DFT results

Calculations on a C atom (in CO2; bonded to 2 O, and to N of the surface) of reacted CO2 (turned into CH2NO2 (with NH2 from the slab, on Si)) on non-crystalline Si3N4 functionalized with NH2 at 4.3 groups/nm² and NH at 4.3 groups/nm² (0.86 nm⁻² coverage) with r²SCAN ΔSCF on r²SCAN+rVV10 geometries (remark: not checked against measurements; one small patch, and a learned potential made the glass; the surface is metastable, as it has a lower form; other products may be lower; less sure, as electrons probably drifted into a level that the hole pulls down) yield a core-level C 1s binding-energy shift (relative to C bonded to 2 O in gaseous CO2) of -3.45 eV and a final-state (screening) part of the C 1s shift (relative to C bonded to 2 O in gaseous CO2) of -2.53 eV.
With hybrid DFT (HSE06), we obtain for germanium diffusing interstitially in hafnium zirconate (HfZrO4) [Pc, no. 7] (an ordered alloy, path: the lowest for long-range travel along one line, charge +4) (remark: a rival form or path lies close; not checked against measurements) a migration volume (positive if pressure raises the barrier) of -2.9 Å³, a slope of the migration barrier with tensile biaxial strain in the (001) plane of 116 meV/% and a slope of the migration barrier with tensile strain under uniaxial stress along [100] of 64 meV/%.